Simulation summary

Ag2LiGaF6 (silver lithium gallium fluoride) (space group Fm-3m), constrained to the K2LiGaF6 lattice | DFT-r2SCAN | static k value 29
AsCl6K2Tl (space group R3), (11-20) biaxial strain, ε_∥ = +1.6%, ε_⊥ = 0 | DD-RSH-CAM (remark: doubtful: the cells may differ in a second way, such as a distortion that only some of them made, so their differences needn't come from the stated change) | computed bandgap energy 4.4 eV
ClO3ScSe (space group P21/m) | DFT-r2SCAN | static k value 10
Cu2MgSe2SiTe2 (space group C2) | PET-MAD-S 1.6 (machine-learned potential) | ΔE_f -0.5 eV per atom
TaNiGe (tantalum nickel germanide) (space group P63mc) | MS-B86bl | DOS within ~0.2 eV of E_F 0.466 states/eV per atom
AlCdGaSe3Te (space group P1), under biaxial strain of +3% in the (100) plane | SOGGA | computed E_g (direct) 1.456 eV
La3YAl8 (space group P3m1) | DFT-r2SCAN | electrical resistivity at 300 K 62 μΩ·cm
Mg2CdCuS4 (magnesium cadmium copper sulfide) (space group R3m) | r2SCAN+SOC | computed bandgap energy 0.0 eV
Sr-Pd compound Sr2Pd (space group I4/mmm) | r2SCAN-L | volume per atom 35 Å³/atom
Al5In3P6Sb2 (space group R3m) | PET-MAD-S 1.6 (machine-learned potential) | Hill shear modulus 33.76 GPa | modulus of elasticity (Hill average) 86.64 GPa | C11 113.8 GPa | C12 43.60 GPa | C13 37.44 GPa | C33 135.2 GPa
Ba-Ag-Cu compound Ba2AgCu (space group R3m), under biaxial strain of -3% in the (11-20) plane | r2SCAN+rVV10+SOC | computed bandgap energy 0.0 eV
Ta-Nb-Mo-Rh compound TaNbMoRh (space group F-43m) | WC | DOS within ~0.2 eV of E_F 0.981 states/eV per atom | mean carrier speed at the Fermi energy 3.486 10⁵ m/s
GeO7SiSnTi (space group P1), constrained to the SnHfSiGeO7 lattice | optB88-vdW | computed E_g (direct) 1.787 eV
Pt-Sn compound Pt8Sn (space group I4/mmm) | DFT-HSE06 | DOS within ~0.2 eV of E_F 0.757 states/eV per atom
Ba-Ag-Ga compound BaAgGa3 (space group I4mm), under biaxial strain of +1.6% in the (001) plane | DFT-HSE06 | DOS within ~0.2 eV of E_F 0.378 states/eV per atom | average in-plane stress (tensile positive) 0.898 GPa
alpha-tellurium dioxide, (110) biaxial strain, ε_∥ = -3%, ε_⊥ = 0 | DFT-PBEsol | static k value 31; vs experimental value: unstrained TeO2 (P41212): static permittivity 23.44 (single crystal)